{"formula": "amorphous Ga-Zn oxide (Ga:Zn = 2:1)", "case": "O atom (neighbours Ga at 1.79 Å (which has 4 O), Zn at 1.93 Å (4 O), Zn at 1.98 Å (5 O); 2.39 Å from the defect) at interstitial H (charge 0; as H on metal; nearest metals Zn at 1.7 Å, Ga at 1.9 Å, Ga at 2.6 Å, Zn at 2.8 Å and Ga at 3.4 Å)", "xc": "LAK on r2SCAN geometries", "remark": "a learned potential made the glass; the structure isn't a minimum in HSE06; this form is never the stable one in HSE06", "net s spin on the atom (in its PAW sphere) [electrons]": 0.004, "net p spin on the atom (in its PAW sphere) [electrons]": 0.070}
{"formula": "amorphous In-Ga-Zn oxide (In:Ga:Zn = 5:1:6)", "case": "In atom (neighbours O at 2.01, 2.08, 2.19, 2.22 and 2.40 Å; nearest metal In at 3.11 Å; 6.75 Å from the defect) at an O vacancy (charge +1; the missing O was bonded to 2 In and 2 Zn; nearest metals In at 1.7 Å, In at 2.1 Å, Zn at 2.4 Å, Zn at 2.7 Å and Zn at 2.9 Å)", "xc": "r2SCAN", "remark": "a learned potential made the glass; it may ionize in a larger cell; this form is never the stable one in HSE06", "net s spin on the atom (in its PAW sphere) [electrons]": 0.001, "net p spin on the atom (in its PAW sphere) [electrons]": 0.000, "net d spin on the atom (in its PAW sphere) [electrons]": 0.000}
{"formula": "amorphous In-Ga-Zn oxide (In:Ga:Zn = 1:3:2)", "case": "H atom (neighbours Ga at 1.64 Å (which has 3 O), Ga at 1.97 Å (3 O); nearest O at 2.78 and 2.81 Å) at an O vacancy holding one H (charge 0; as H on metal; the missing O was bonded to 3 Ga; nearest metals Ga at 1.8 Å, Ga at 1.8 Å, Ga at 2.0 Å, Ga at 3.5 Å and Zn at 3.5 Å)", "xc": "r2SCAN", "remark": "a learned potential made the glass; it may ionize in a larger cell; this form is never the stable one in HSE06", "net s spin on the atom (in its PAW sphere) [electrons]": 0.022}
{"formula": "amorphous In-Ga-Zn-O (In:Ga:Zn = 2:3:1)", "case": "In atom (neighbours O at 2.11, 2.11, 2.13, 2.21, 2.24 and 2.39 Å; nearest metal Ga at 2.87 Å; 4.83 Å from the defect) at an O vacancy (charge +1; the missing O was bonded to 2 In and 2 Ga; nearest metals In at 2.0 Å, In at 2.4 Å, Ga at 2.4 Å, Ga at 2.7 Å and Zn at 3.1 Å)", "xc": "LAK on r2SCAN geometries", "remark": "a learned potential made the glass; it may ionize in a larger cell; this form is never the stable one in HSE06", "net s spin on the atom (in its PAW sphere) [electrons]": 0.003, "net p spin on the atom (in its PAW sphere) [electrons]": 0.001, "net d spin on the atom (in its PAW sphere) [electrons]": 0.000}
{"formula": "amorphous In-Ga-Zn-O (In:Ga:Zn = 3:1:2)", "case": "In atom (neighbours O at 2.02, 2.04, 2.05 and 2.08 Å; nearest metal Zn at 3.01 Å; 3.99 Å from the defect) at an O vacancy (charge +1; the missing O was bonded to 1 In, 2 Ga and 1 Zn; nearest metals In at 1.8 Å, Ga at 2.1 Å, Zn at 2.1 Å, Ga at 2.2 Å and In at 3.8 Å)", "xc": "r2SCAN", "remark": "a learned potential made the glass; it may ionize in a larger cell; this form is never the stable one in HSE06", "net s spin on the atom (in its PAW sphere) [electrons]": 0.004, "net p spin on the atom (in its PAW sphere) [electrons]": 0.001, "net d spin on the atom (in its PAW sphere) [electrons]": 0.000}
{"formula": "a-InGaZnO4 at a low density of 5.53 g/cm³", "case": "Ga atom (neighbours O at 1.82, 1.82 and 1.87 Å; nearest metal In at 2.97 Å; 1.96 Å from the defect) with the most spin in its sphere at an O vacancy (charge +1; the missing O was bonded to 2 In and 1 Ga; nearest metals In at 2.0 Å, Ga at 2.0 Å, In at 2.7 Å, Ga at 2.9 Å and Zn at 3.3 Å)", "xc": "HSE06 on r2SCAN geometries", "remark": "a learned potential made the glass; this form is never the stable one in HSE06", "net s spin on the atom (in its PAW sphere) [electrons]": 0.048, "net p spin on the atom (in its PAW sphere) [electrons]": 0.079, "net d spin on the atom (in its PAW sphere) [electrons]": 0.014}
{"formula": "amorphous gallium-zinc oxide (1:1 Ga:Zn)", "case": "Ga atom (neighbours O at 1.86, 1.87, 1.91 and 2.01 Å; nearest metal Zn at 2.91 Å; 5.91 Å from the defect) at an O vacancy holding one H (charge 0; as H on metal; the missing O was bonded to 2 Ga and 1 Zn; nearest metals Ga at 1.8 Å, Zn at 2.0 Å, Ga at 2.9 Å, Zn at 3.0 Å and Zn at 3.1 Å)", "xc": "HSE06 on r2SCAN geometries", "remark": "a learned potential made the glass; this form is never the stable one in HSE06", "net s spin on the atom (in its PAW sphere) [electrons]": 0.003, "net p spin on the atom (in its PAW sphere) [electrons]": 0.003, "net d spin on the atom (in its PAW sphere) [electrons]": 0.001}
{"formula": "amorphous In-Ga-Zn-O (In:Ga:Zn = 1:1:4)", "case": "Zn atom (neighbours O at 1.86, 1.90 and 2.01 Å; nearest metal Zn at 2.76 Å; 1.89 Å from the defect) at an O vacancy (charge +1; the missing O was bonded to 1 In and 3 Zn; nearest metals Zn at 1.7 Å, Zn at 1.7 Å, Zn at 1.9 Å, In at 2.4 Å and Ga at 3.6 Å)", "xc": "LAK on r2SCAN geometries", "remark": "a learned potential made the glass; this form is never the stable one in HSE06", "net s spin on the atom (in its PAW sphere) [electrons]": 0.005, "net p spin on the atom (in its PAW sphere) [electrons]": 0.026, "net d spin on the atom (in its PAW sphere) [electrons]": 0.030}
{"formula": "amorphous In-Ga oxide (In:Ga = 1:5)", "case": "O atom (neighbours Ga at 1.88 Å (which has 4 O), Ga at 1.98 Å (5 O), Ga at 2.10 Å (5 O), Ga at 2.23 Å (6 O); H at 2.25 Å; 2.25 Å from the defect) at interstitial H (charge 0; as H on metal; nearest metals Ga at 2.1 Å, Ga at 2.2 Å, Ga at 2.9 Å, Ga at 2.9 Å and In at 3.1 Å)", "xc": "LAK on r2SCAN geometries", "remark": "a learned potential made the glass; the structure isn't a minimum in HSE06; this form is never the stable one in HSE06", "net s spin on the atom (in its PAW sphere) [electrons]": 0.004, "net p spin on the atom (in its PAW sphere) [electrons]": 0.072}
{"formula": "amorphous indium-zinc oxide (1:5 In:Zn)", "case": "O atom (neighbours Zn at 1.89 Å (which has 4 O), Zn at 1.93 Å (4 O), In at 2.09 Å (5 O); 3.3 Å from the defect) at an O vacancy (charge +1; the missing O was bonded to 3 In; nearest metals In at 2.0 Å, In at 2.0 Å, In at 2.2 Å, Zn at 3.2 Å and Zn at 3.2 Å)", "xc": "r2SCAN", "remark": "a learned potential made the glass; it may ionize in a larger cell; this form is never the stable one in HSE06", "net s spin on the atom (in its PAW sphere) [electrons]": 0.004, "net p spin on the atom (in its PAW sphere) [electrons]": 0.055}
{"formula": "amorphous In-Ga-Zn-O (In:Ga:Zn = 4:1:1)", "case": "In atom (neighbours O at 2.03, 2.19, 2.24, 2.31 and 2.39 Å; nearest metal Ga at 3.26 Å; 1.79 Å from the defect) at an O vacancy holding one H (charge 0; as H on metal; the missing O was bonded to 3 In and 1 Ga; nearest metals In at 1.8 Å, In at 1.9 Å, In at 2.5 Å, In at 3.3 Å and In at 3.4 Å)", "xc": "r2SCAN", "remark": "a learned potential made the glass; it may ionize in a larger cell; this form is never the stable one in HSE06", "net s spin on the atom (in its PAW sphere) [electrons]": 0.053, "net p spin on the atom (in its PAW sphere) [electrons]": 0.040, "net d spin on the atom (in its PAW sphere) [electrons]": 0.007}
{"formula": "amorphous In-Ga-Zn-O (In:Ga:Zn = 3:2:1)", "case": "O atom (neighbours Ga at 1.87 Å (which has 3 O), Ga at 1.87 Å (4 O), Zn at 1.93 Å (4 O); 3.17 Å from the defect) at an O vacancy (charge +1; the missing O was bonded to 1 In, 1 Ga and 1 Zn; nearest metals Ga at 1.9 Å, Zn at 2.5 Å, In at 2.6 Å, In at 3.1 Å and Ga at 3.4 Å)", "xc": "LAK on r2SCAN geometries", "remark": "a learned potential made the glass; it may ionize in a larger cell; this form is never the stable one in HSE06", "net s spin on the atom (in its PAW sphere) [electrons]": 0.006, "net p spin on the atom (in its PAW sphere) [electrons]": 0.048}